DFT results

Calculations on CsAuF5 (C2/m) with PET-MAD-S 1.6 (machine-learned potential) (remark: without LO-TO splitting) yield a top optical phonon of 588 cm-1.
With HSE06+D3, we obtain for PbCdBr2I2 (C2/m) (sheared by +3.38% between the [010] and [001] axes) (remark: without LO-TO splitting) a top optical phonon of 134 cm-1.
With r²SCAN, we obtain for RbK2I3 (P-3m1) a lowest optical phonon at the zone centre (negative if imaginary) of 41.33 cm⁻¹, a mean electronic relative permittivity of 2.700, a long-wavelength refractive index (mean over directions) of 1.643 and a birefringence (extraordinary less ordinary index) of 0.001.
Calculations on CaHgZnS3 (P3m1) with GLLB-SC yield a hole mass (harmonic mean over directions) of 0.581 m_e.